{"formula": "InMoO3", "sg": "R3c, no. 161", "case": "start: HSE06", "xc": "G₀W₀@HSE06", "band gap by G0W0 from HSE06 [eV]": 1.88, "least direct gap within one spin by G0W0 from HSE06 [eV]": 2.39, "splitting of the conduction edge between the spins by G0W0 from HSE06 [eV]": 0.00, "splitting of the valence edge between the spins by G0W0 from HSE06 [eV]": 0.00}
{"formula": "Si3As4", "sg": "P-43m, no. 215", "xc": "AFQMC on the volume (with the RPA's size correction)", "bulk modulus by AFQMC [GPa]": 72, "volume by AFQMC [Å³ per atom]": 21.31, "correction by AFQMC to the volume [%]": -1.3}
{"formula": "ZnNi3S4", "sg": "Pm-3n, no. 223", "xc": "r²SCAN+rVV10", "magnetic moment [μB/atom]": 0.00}
{"formula": "V3MnO", "sg": "P4/mmm", "xc": "PBEsol+DMFT at 600 K with a fixed double counting", "magnetic ions' share of the states at the poorer edge of the gap by DMFT, taken as 0 if there is no gap or a wide band sets it [%]": 0.00}
{"formula": "CuHfTaTe5", "sg": "R3m, no. 160", "xc": "r²SCAN+rVV10", "remark": "the magnetic order is undecided", "largest atomic moment [μB]": 0.45, "magnetisation [T]": 0.00, "size of the spin polarisation at Fermi level [%]": 0.00, "lead of parallel spins over the best other order [meV per magnetic atom]": -1}
{"formula": "MAB phase Mn2AlB2 (010) surface", "sg": "Cmmm, no. 65", "xc": "r²SCAN", "work function [eV]": 3.99}
{"formula": "Si(CN)F3", "sg": "R3m, no. 160", "xc": "r²SCAN+D4", "density [g/cm³]": 2.07, "energy above competing phases [meV/atom]": 281}
{"formula": "Ga2CrO5", "sg": "P2/m, no. 10", "xc": "r²SCAN+U", "volume [Å³/atom]": 10.6}
{"formula": "Mn2Al", "sg": "Fd-3m", "xc": "GGA-PBEsol", "bulk modulus [GPa]": 220}
{"formula": "GeTeS4", "sg": "P63/mmc, no. 194", "xc": "r²SCAN+rVV10", "formation energy [eV/atom]": 0.06}
{"formula": "Lu2O3", "sg": "R-3c, no. 167", "case": "ISPIN = 1", "xc": "HSE", "theoretical least direct gap [eV]": 5.86, "density [g/cm³]": 9.63, "measured": "Lu2O3 (Ia-3): density = 9.4 g/cm³ (powder); Lu2O3 (cubic, Ia-3): band gap = 5.8 eV"}
{"formula": "Sc2Ge2SeF13", "sg": "P-1, no. 2", "xc": "HSE", "theoretical least direct gap [eV]": 3.04, "theoretical band gap with spin-orbit coupling [eV]": 3.03}